CsAgTeS3 (space group P21/c), (001) surface, 8.2 Å film by HISS+SOC => computed band gap Eg 3.4 eV; vs observed: bulk CsAgTeS3 (β-KAgTeS3 type): band gap 2.4 eV
In4Al2As5Sb (space group P3m1), neutral Sb interstitial, 36-atom cell, from the pure elements by rMS-RPBEl (remark: doubtful: it includes the strain energy of another functional's geometry) => energy of formation 2.5 eV
La6IrTe2 (space group P-62m) by r²SCAN => incompressibility 52 GPa
HfZrGe2O8 (space group Pm) by rev-vdW-DF2 => computed max. energy gap near EF 2.092 eV, computed HOMO-LUMO energy gap ΔEHL 2.092 eV
Mo₂S₈TaZr (space group No. 187), Se substitutional on S (site 1 of 4), 1 out of 32 by rev-vdW-DF2 => substitutional energy 0.6 eV
Co₂MoTi₃ (space group No. 65) by r²SCAN => ΔHf -0.3 eV atom⁻¹
Al2SbBi, (110) film, about 9 Å thick by r²SCAN => electron affinity (EA) 3.9 eV
ZrTaAlC (space group P63mc), (10-10) surface, 10.9 Å film by HSE12s => work function 4.0 eV
Bi₄MgRh₂ (space group No. 166) by HSE (remark: doubtful: it includes the strain energy of another functional's geometry) => ΔHf -0.3 eV atom⁻¹
GeLi₂RaSe₃Te (space group No. 8) by HSE => ΔHf -1.2 eV atom⁻¹
BNiTa (space group No. 63), (0 0 1) facet, 6.1 Å thick film by SG4 (remark: doubtful) => electronic density of states near the Fermi level (within about 0.2 eV) 0.767 states/eV per atom
Ge₄S₂Se₃Sn (space group No. 160), neutral antisite Se on the Sn sublattice, supercell size: 40 atoms, reference: pure elements by r²SCAN (remark: doubtful: it relaxed to a cell whose proportions differ from the given one's by over 8%) => energy of formation 1.6 eV